Calculated properties

With ωB97M(2)//PBE0-D3(BJ), we obtain for the gas-phase reaction BCl2(NiPr2) → BCl2(NHiPr) + propene (remark: not checked against measurements) an enthalpy of activation at 298 K (one step) of 316.8 kJ mol⁻¹.
With ωB97M-V//ωB97X-D3(BJ), we obtain for gaseous SnH(NH3) (name: amminehydridotin) (remark: not checked against measurements) a first adiabatic ionization energy of 6.08 eV.
Calculations on the O₂ interstitial in amorphous In-Zn oxide with a cation ratio of In:Zn = 1:5 (at a site beside a void where it rests at charge 0 as a triplet O2 molecule, with O bonded to no metal, and O bonded to Zn at 2.27 Å) with r2SCAN (remark: a learned potential made the glass; not checked against measurements, and a related check on crystals missed; one site in one model) yield an effective correlation energy U_eff of -0.05 eV.
With transition-state theory on optB88-vdW//r2SCAN+rVV10, we obtain for (2,4-dimethylpentadienyl)(ethylcyclopentadienyl)ruthenium adsorbed on a full inhibitor layer of acetic acid (bound by AcOH + NH2* → C2H3O2* + NH3; 4.3 per nm²), less one molecule per cell, on amorphous Si3N4 with 4.3 NH2 and 4.3 NH per nm² (1.16 nm² cell, gas at 10 Pa) (remark: not checked against measurements; one patch of a glass that a learned potential made; the slab has a lower form; with estimated vibrations) a log10(equilibrium coverage) of the molecularly adsorbed species at 250 °C, as a fraction of sites and with reactions neglected of -3.7.
With CCSD(T)//ωB97X-D3(BJ), we obtain for the gas-phase dissociative electron attachment e⁻ + GaF2Cl → GaFCl⁻ + F (remark: not checked against measurements) a reaction threshold energy from thermochemistry at 0 K of 2.25 eV.
With RPBE//rev-vdW-DF2, we obtain for CH₃CH* on Mo(321) (remark: the same calculation in rev-vdW-DF2 missed its lab check) a formation energy ΔE_f with respect to gaseous CH₄ and H₂ of 1.72 eV.
Calculations on the etch step (*O)3HfF + HF(g) → (*O)2HfF2···*OH (HF adding across the Hf-O back bond; Hf in place of the reacting Si atom) on α-cristobalite SiO₂(101) at a single-silanol coverage of 4.9 groups/nm² (1.63 nm² cell) with HSE06-D3(BJ)//r2SCAN+rVV10 yield a calculated HOMO–LUMO gap of the thin slab before the step, including surface states of 7.66 eV, a pre-reaction highest occupied energy level of the slab with respect to vacuum of -9.11 eV, a LUMO level of the slab before the etch step (E_vac = 0) of -1.45 eV, a calculated thin-slab band gap including surface states at the transition state of 7.70 eV and a calculated E_gap (thin slab, incl. surface states, products adsorbed) of 7.67 eV.
With r2SCAN with HSE06 band edges, we obtain for tungsten substituting for indium (W(In)) in indium gallium zinc oxide in #160 (in the growth that favours it most, with chemical potentials relative to the elements of -0.36 eV for W and -0.02 eV for In) (remark: not checked against measurements) an energy of formation for net charge +3 with the electron chemical potential at the VBM of -6.21 eV, an energy of formation for net charge +2 with the electron chemical potential at the VBM of -4.25 eV, an energy of formation for net charge +1 with the electron chemical potential at the VBM of -1.63 eV and an energy of defect formation with the Fermi level at the gap centre of -1.66 eV.